DFT results

Σ41 (338)[1-10] symmetric tilt grain boundary in bcc Nb by r²SCAN (remark: not checked against measurements; may depend on the cell's size) → work of separation 4.17 J m⁻²
Σ13 (320)[001] symmetric tilt grain boundary in rutile SnO2 by GGA-PBEsol (remark: not checked against measurements; may depend on the cell's size) → work of separation 1.12 J m⁻²
Σ3 (110) twist grain boundary in rock-salt TaC by r²SCAN (remark: not checked against measurements) → work of separation 3.56 J m⁻²
symmetric [1-210] tilt GB on the (10-14) plane in hcp Hf by r²SCAN (remark: not checked against measurements; may depend on the cell's size) → work of separation 3.29 J m⁻²
Σ17 (410)/[001] symmetrical tilt boundary in FCC Rh by r²SCAN (remark: not checked against measurements) → work of separation 3.92 J m⁻²
CsCl-structured NiAl(110) on both sides of 6.9 H atoms per square nanometre, written bottom/top, parallel close-packed rows by GGA-PBEsol (remark: the same calculation in r2SCAN missed its lab check; an idealized interface; a lower structure may exist) → W_sep at the weakest cut 3.00 J m⁻²
(-312) TB in β-Ga2O3 by GGA-PBEsol (remark: not checked against measurements; a lower structure may exist) → work of separation 1.54 J m⁻²
Σ27 (115)[1-10] symmetric tilt grain boundary in CsCl-type RuAl by r²SCAN (remark: not checked against measurements) → work of separation 3.65 J m⁻²